{"compound": "orthorhombic ZnCa2N", "space_group": "Cmcm, #63", "method": "r2SCAN+rVV10", "average volume per atom [Å³/atom]": 20.0}
{"compound": "CdZnSi2O6", "space_group": "P21/c", "method": "DFT (r2SCAN)", "ρ [g/cm³]": 4.89, "cohesion energy [eV/atom]": 5.30}